Q: What does r2SCAN+rVV10 with HSE06 band edges give for a substitutional F impurity at the Se site in orthorhombic RbAgSe4 in P2_12_12_1, No. 19 (site 4a at 0.19 0.86 0.1, in the growth that favours it most) (remark: further charges may be stable)?
A: The formation energy with the Fermi level at midgap is 1.73 eV.

Task: estimate the r2SCAN with HSE06 band edges result for a substitutional Si impurity at the B site in orthorhombic YBO2Se in Cmc2_1, No. 36 (in the growth that favours it most).
Answer: formation energy with the Fermi level at midgap 2.52 eV

Q: What does r2SCAN with HSE06 band edges give for a substitutional C impurity at the N site in rhombohedral Ag3NSeO3 in R3c, No. 161 (in equilibrium with the phases into which the crystal would decompose)?
A: The formation energy with the Fermi level at midgap is 4.14 eV.

Q: What does r2SCAN with HSE06 band edges give for a Cu vacancy in tetragonal CuMg2InS4 in I-42m, No. 121 (in the growth that favours it most) (remark: further charges may be stable)?
A: The formation energy with the Fermi level at midgap is 0.46 eV.

Task: estimate the r2SCAN with HSE06 band edges result for F on O's site in Bi2Al4O9 in Pbam (site 4g at 0.14 0.07 0, in the growth that favours it most) (remark: further charges may be stable).
Answer: formation energy with the Fermi level at midgap 0.15 eV

Task: estimate the r2SCAN+rVV10 with HSE06 band edges result for an interstitial Li atom in triclinic Sn(PF6)F in P1, No. 1 (in the growth that favours it most) (remark: further charges may be stable).
Answer: formation energy with the Fermi level at midgap 0.61 eV

Q: What does r2SCAN with HSE06 band edges give for a F vacancy in monoclinic CaZr2F10 in C2/c, No. 15 (site 4e at 0 0.32 0.25, in the growth that favours it most)?
A: The formation energy with the Fermi level at midgap is -1.15 eV.

Q: What does r2SCAN with HSE06 band edges give for O vacancy in NdB3O6 in C2/c (site 8f at 0.11 0.11 0.71, in the growth that favours it most)?
A: The formation energy with the Fermi level at midgap is 1.80 eV.

Task: estimate the r2SCAN with HSE06 band edges result for an interstitial H atom in rutile SnO2 in P4_2/mnm, No. 136 (in the growth that favours it most).
Answer: formation energy with the Fermi level at midgap -0.46 eV

Task: estimate the r2SCAN+rVV10 with HSE06 band edges result for a substitutional Zn impurity at the In site in rhombohedral InBr3 in R-3, No. 148 (in the growth that favours it most).
Answer: formation energy with the Fermi level at midgap 1.28 eV

Q: What does r2SCAN+rVV10 with HSE06 band edges give for Sn on Ga's site in AgGaSiSe4 in I-4 (in the growth that favours it most)?
A: The formation energy with the Fermi level at midgap is 0.73 eV.

Task: estimate the r2SCAN with HSE06 band edges result for Ni on Cu's site in delafossite CuGaO2 in R-3m (in the growth that favours it most).
Answer: formation energy with the Fermi level at midgap 1.55 eV

Q: What does r2SCAN with HSE06 band edges give for a substitutional Si impurity at the Ga site in defect chalcopyrite ZnGa2S4 in I-4, No. 82 (site 2c at 0 0.5 0.25, in the growth that favours it most) (remark: further charges may be stable)?
A: The formation energy with the Fermi level at midgap is 0.22 eV.

Q: What does r2SCAN with HSE06 band edges give for Li on Zn's site in Zn3BeSe4 in P-43m (in the growth that favours it most) (remark: further charges may be stable)?
A: The formation energy with the Fermi level at midgap is -0.23 eV.

Q: What does r2SCAN+rVV10 with HSE06 band edges give for S vacancy in BiSnBS4 in P21 (site 2a at 0.1 0.48 0.92, in the growth that favours it most) (remark: further charges may be stable)?
A: The formation energy with the Fermi level at midgap is 1.40 eV.

Task: estimate the r2SCAN+rVV10 with HSE06 band edges result for Nd on Cd's site in Cd3ZnTe4 in P-43m (in the growth that favours it most).
Answer: formation energy with the Fermi level at midgap 1.28 eV

Task: estimate the r2SCAN with HSE06 band edges result for a Se vacancy in orthorhombic CuScHfSe4 in Imma, No. 74 (site 8i at 0.24 0.25 0.01, in the growth that favours it most) (remark: further charges may be stable).
Answer: formation energy with the Fermi level at midgap 2.10 eV

Task: estimate the r2SCAN with HSE06 band edges result for O vacancy in Bi2O2(SO4) in C2/c (site 8f at 0.25 0.47 0.62, in the growth that favours it most) (remark: further charges may be stable).
Answer: formation energy with the Fermi level at midgap 1.20 eV

Q: What does r2SCAN with HSE06 band edges give for an interstitial H atom in triclinic Bi4V2O11 in P-1, No. 2 (in the growth that favours it most)?
A: The formation energy with the Fermi level at midgap is 0.05 eV.

Task: estimate the r2SCAN with HSE06 band edges result for Mg on the Ge site in ilmenite-type MgGeO3 (in the growth that favours it most) (remark: further charges may be stable).
Answer: formation energy with the Fermi level at midgap 2.32 eV

Q: What does r2SCAN with HSE06 band edges give for Al on Zn's site in SrZnSn(PO4)2 in P-1 (in the growth that favours it most)?
A: The formation energy with the Fermi level at midgap is 0.69 eV.

Q: What does r2SCAN with HSE06 band edges give for a substitutional C impurity at the O site in rhombohedral Mg3TeO6 in R3, No. 146 (site 9b at 0.04 0.7 0.77, in the growth that favours it most) (remark: further charges may be stable)?
A: The formation energy with the Fermi level at midgap is 6.90 eV.

Q: What does r2SCAN+rVV10 with HSE06 band edges give for interstitial Bi in Sr4BiI5 in C2/m (in the growth that favours it most) (remark: further charges may be stable)?
A: The formation energy with the Fermi level at midgap is 1.82 eV.

Q: What does r2SCAN with HSE06 band edges give for As on Se's site in chalcopyrite AgAlSe2 in I-42d (in the growth that favours it most)?
A: The formation energy with the Fermi level at midgap is 0.97 eV.